Simulation summary

| Compound | Space group | System | Functional | Remark | Result |
|---|---|---|---|---|---|
| gas-phase reaction Al(CH3CH(CH3)O)(CH3)2 + SiF(OH)(OSiH3)2 → Al(OSiF(OSiH3)2)(CH3)2 + CH3CH(CH3)OH | - | second reactant: a molecular model of a silanol beside a fluoride; surface modeled: silica | collision theory for hard spheres 5 Å across | not checked against measurements; no saddle was found, and the real rate may be far lower; the pair has a much lower bound form, so the molecule may stay on the site instead; one step's saddle wasn't found in DFT | decadic logarithm of an upper limit on the reaction rate constant in cm³ per molecule per second at 100 °C in the high-pressure limit -9.6; decadic logarithm of an upper limit on the reaction rate constant in cm³ per molecule per second at 200 °C in the high-pressure limit -9.5; decadic logarithm of an upper limit on the reaction rate constant in cm³ per molecule per second at 300 °C in the high-pressure limit -9.5; decadic logarithm of an upper limit on the reaction rate constant in cm³ per molecule per second at 400 °C in the high-pressure limit -9.5 |
| reaction tmm* → CH2C(CH)CH2* + H* on Ru/Si-terminated CsCl-type RuSi(110) | - | tmm: trimethylenemethane | harmonic transition-state theory on r²SCAN+rVV10//rev-vdW-DF2 | the same calculation in rev-vdW-DF2 missed its lab check on barriers | log10 k$_{f}$(200 °C) in s⁻¹ 2.8; log10 k$_{f}$(300 °C) in s⁻¹ 4.5; log10 k$_{f}$(400 °C) in s⁻¹ 5.8; log10 k$_{b}$ (s⁻¹ per site, unit coverages) at 300 °C 8.6 |
| non-crystalline In–Ga–Zn oxide with [In]:[Ga]:[Zn] = 4:2:3 | - | O atom (bonded to 2 In and 2 Zn; 2.68 Å from the defect) at an O vacancy (charge +2; the missing O was bonded to 2 In and 1 Ga; nearest metals In at 2.3 Å, In at 2.3 Å, Ga at 2.4 Å, Zn at 2.6 Å and Zn at 3.4 Å) | HSE06 on r²SCAN geometries | such values missed their lab check; a learned potential made the glass; the sign means little, as η is near 1 | electric quadrupole coupling constant C_Q of the O-17 nucleus -3.04 MHz |
| gaseous BH2I | - | name: iodoborane | CCSD(T)//ωB97X-D3(BJ) | not checked against measurements | vertical electron affinity (VEA) 0.31 eV; adiabatic electron affinity (EA_a) 0.54 eV; vertical electron detachment energy of the anion 1.02 eV |
| otherwise clean Si(001)-2×1 with in-plane strain ε∥ = +3.0% | - | reaction SiH2* → SiH* + H* (decomposition of an adsorbed fragment; the group's H moves to a surface Si atom that is two bonds from its site) bridging the two atoms of one dimer (Si and Si), 2.51 nm² surface cell | transition-state theory on r²SCAN+rVV10 | this method missed its lab check on barriers; a bare dimer is flat rather than buckled in some state; on this stretched face a flat dimer may be lower; the path was followed in a higher electronic state | log₁₀ of the first-order rate constant for barrier crossing at 400 °C, in s⁻¹ 5.0; log₁₀ of the first-order rate constant for barrier crossing at 600 °C, in s⁻¹ 6.8; log₁₀ of the first-order rate constant for barrier crossing at 800 °C, in s⁻¹ 8.0; log₁₀ of the first-order rate constant for barrier crossing at 1000 °C, in s⁻¹ 8.8 |
| NH$_{3}$-assisted hydrolysis of the Si–N bond in the silicon nitride cluster model Si(OH)$_{3}$-NH$_{2}$ in aqueous solution | - | with 3 extra explicit water molecules and 1 M etchant, via an associative route | ωB97M-V/SMD//B3LYP-D4 | this method missed its lab check | ΔE$_{elec}$ of the product complex vs. separated reactants -95.2 kJ/mol |
| Ga$_{2}$O$_{3}$ in the amorphous phase | - | Ga atom (neighbours O at 1.85, 1.89, 1.95 and 2.02 Å; H at 1.64 Å; nearest metal Ga at 3.17 Å; 1.64 Å from the defect) at interstitial H (charge -1; as H on metal; nearest metals Ga at 1.6 Å, Ga at 1.7 Å, Ga at 2.5 Å, Ga at 2.6 Å and Ga at 3.2 Å) | r2SCAN | such values missed their lab check; a learned potential made the glass; usually not the lowest form at this charge | ⁷¹Ga C_Q -21.1 MHz; asymmetry parameter η of the electric field gradient tensor 0.62 |
| Al$_{2}$O$_{3}$ glass | - | reaction Al-O + CH3OH → Al-OCH3 + H-O of one molecule with one Al-O bond, single site chosen for a low-energy product: bond length 1.72 Å, Al under attack bound to 4 O, departing O bound to 3 Al with angles of 127° and 148° to that bond | r²SCAN on r²SCAN+rVV10 geometries | the same calculation in r2SCAN+rVV10 missed its lab check on reaction energies; a learned potential made the glass; other bonds change too; the search is unsure in glasses with a metal; the molecule falls apart with no barrier; the attacked bond doesn't fully break | ΔE$_{rxn}$ (vs. free molecule + empty glass, negative = favourable) 0.37 eV |
| antipolar orthorhombic (Pbca) ZrO2 with Ge on 12.5% of the cation sites, with the dopants filling adjacent cation planes in turn, normal to the polar phase's a axis | - | Zr$_{28}$Ge$_{4}$O$_{64}$ supercell, cell shape and volume relaxed to zero stress | LDA | not checked against measurements | pseudocubic lattice parameter, shortest axis 4.981 Å; intermediate pseudocubic lattice parameter 5.016 Å; longest pseudocubic axis 5.153 Å |
| the gas-phase dissociative electron attachment e⁻ + iPrCpH → iPrCp⁻ + H | - | parent molecule: 1-isopropylcyclopentadiene | CCSD(T)//ωB97X-D3(BJ) | not checked against measurements | thermodynamic energy threshold E$_{thr}$ at 0 K 1.69 eV |
| reaction cyclo[CH2CH2CH2CH2CH2]* → cyclo[CH2CH2CH2CH2CH]* + H* on Mo/N-terminated β-Mo2N(001) | - | - | r²SCAN+rVV10//rev-vdW-DF2 | not checked against measurements | ΔE$_{rxn}$ (species adsorbed separately) -0.26 eV |
| initial adduct of Al(CH$_{3}$)$_{3}$ with Si(OH)(OSiH$_{3}$)$_{3}$ in their gas-phase reaction to form Al(OSi(OSiH$_{3}$)$_{3}$)(CH$_{3}$)$_{2}$ and CH$_{4}$ | - | singlet; second reactant: a molecular model of a lone silanol; surface modeled: silica | ωB97X-D3(BJ) | - | interatomic distance R(Al-C) for the bond cleaved during the reaction 1.98 Å; Mayer bond order (MBO) of the Al–C bond cleaved during the reaction 1.04; interatomic distance R(H-O) for the bond cleaved during the reaction 0.96 Å; Mayer bond order (MBO) of the H–O bond cleaved during the reaction 0.89; distance between the Al and O atoms that become bonded in the reaction 2.02 Å; Mayer bond order for the aluminum–oxygen bond established in the course of the reaction 0.40 |
| amorphous In-Zn oxide (In:Zn = 1:3) | - | Zn atom (neighbours O at 1.92, 1.95 and 1.98 Å; H at 1.63 Å; nearest metal Zn at 2.82 Å; 1.63 Å from the defect) at an O vacancy holding two H (charge +1; as two H on metals; the missing O was bonded to 1 In and 3 Zn; nearest metals Zn at 1.9 Å, Zn at 2.1 Å, Zn at 2.2 Å, In at 2.4 Å and Zn at 3.0 Å) | LAK on r²SCAN geometries | a learned potential made the glass; the structure isn't a minimum in HSE06; this form is never the stable one in HSE06 | site-projected s spin magnetisation (PAW sphere) 0.006 electrons; p-orbital spin population in the atom's PAW sphere 0.017 electrons; net spin of d character in the atom's projector augmented-wave sphere 0.021 electrons |
| loss of O⁺ from gas-phase ZrO(OH)$_{2}$⁺ leaving neutral Zr(OH)$_{2}$ | - | - | ωB97M-V//ωB97X-D3(BJ) | not checked against measurements; a ground state's spin is unsure | ΔE of dissociation at 0 K 11.96 eV |
| gas-phase reaction e + NbO$_{2}$F → NbOF + O⁺ + 2e | - | - | B2GP-PLYP-D3(BJ)//ωB97X-D3(BJ) | not checked against measurements | thermodynamic energy threshold E$_{thr}$ at 0 K 20.60 eV |
| Ir | #225 | substitutional scandium dopant | RPBE + defect scattering theory | spin-orbit coupling would change it | residual resistivity per atomic percent in the dilute limit 3.31 μΩ cm per at.% |
| wurtzite AlN | P63mc | Mg on Al's site next to Si on Al's site, in its lowest form at each charge | r2SCAN | not checked against measurements | relaxation volume ΔV$_{rel}$ of the 0 charge state 1.0 Å^3; slope of the defect formation energy versus biaxial strain in the (001) plane (tensile positive) for charge state 0 -35 meV/%; strain sensitivity of the defect formation energy under [100] uniaxial tensile stress, signed minimum over orientations (q = 0) -22 meV/%; strain derivative of the defect formation energy for uniaxial stress along [100] (tensile strain positive), charge state 0, maximum over defect orientations -8 meV/% |
| CH$_{3}$CCH(ads) on RuAl(100) with Al termination | - | - | RPBE//rev-vdW-DF2 | the same calculation in rev-vdW-DF2 missed its lab check; the program warned about an electronic state | surface binding energy of the adsorbate, E$_{b}$ (negative if bound) -1.16 eV; reaction energy of formation from gaseous CH$_{4}$ and gaseous H$_{2}$ 3.80 eV |
| organosilica glass (SiCOH) with Si:CH3 = 3:1 (model composition Si$_{30}$C$_{10}$O$_{55}$H$_{30}$) | - | one H2 molecule, one cell, at the bottleneck, ring composition Si13O13, d(center–nearest atom, pristine glass) = 1.55 Å, contact d$_{min}$ = 2.10 Å (H···H) | PBE0-D3(BJ) on r²SCAN+rVV10 geometries | not checked against measurements; the glass is a bond-switching model | permeation activation energy E$_{P}$ (maximum along the most favorable pathway through the glass, measured from the free gas) 0.19 eV; diffusion barrier (highest point on the lowest-barrier path through the glass, relative to the lowest-energy site) 0.32 eV |
| reaction TaI* + H* → Ta* + HI* on N-terminated ε-TaN(10-11) | - | - | RPBE//rev-vdW-DF2 | this method puts whole depositions too far uphill | ΔE$_{rxn}$ (species adsorbed separately) 3.03 eV |
| the reaction Al(CH3)3Cl* + MoCl4* → Al(CH3)2Cl* + Mo(CH3)Cl4* on Mo(321) | - | - | r²SCAN+rVV10//rev-vdW-DF2 | the same calculation in rev-vdW-DF2 missed its lab check; the barrier may be far too high, as the path may not begin at the reactant's lowest pose; only an estimate, as no saddle converged; further bonds break past the saddle | E$_{TS}$ − E$_{IS}$, with the reactants adsorbed separately as the initial state 1.46 eV |
| Si–O scission (cluster: Si(CH$_{3}$)$_{3}$-OSiH$_{3}$, model for: low-k OSG, etchant: H$_{3}$PO$_{4}$, solvent: water) | - | direct reaction in 1 M etchant without forming an adduct, 3 extra explicit solvent waters | LC-ωPBE-D3(BJ)/SMD//B3LYP-D4 | this method missed its lab check; the change with temperature is unreliable | log10(k$_{Eyring}$/s⁻¹) per bond at 80 °C with 1 mol/L etchant -4.1; log10(k$_{Eyring}$/s⁻¹) per bond at 160 °C with 1 mol/L etchant -2.8 |
| dissociation of adsorbed NH into adsorbed H and N on Co/Si-terminated CoSi$_{2}$(110) | - | - | optB88-vdW//rev-vdW-DF2 | not checked against measurements | ΔE$_{rxn}$ (species adsorbed separately) 0.88 eV |
| gas-phase dissociative electron attachment e⁻ + TaCl4(StBu) → TaCl3(StBu)⁻ + Cl | - | - | r²SCAN-D4//ωB97X-D3(BJ) | not checked against measurements | thermodynamic energy threshold E$_{thr}$ at 0 K 2.17 eV |